Calculated properties

- α-cristobalite SiO2(101) with 4.9 single silanols per nm², band of the Si-O stretch of OH bonded to Hf and Si (one mode per cell) at the reacting site before the step O-HfCl3* + Me2NNH2 → O-HfCl2(NHNMe2)* + HCl (earlier: HfCl4 binds at O-H and loses Cl as HCl), 1.6 nm² cell: r²SCAN+rVV10 (remark: such values missed their lab check in r2SCAN+rVV10; less sure, as it couples to atoms that were held) harm. freq. 829 cm-1, ω_harm (D in place of H) 809 cm-1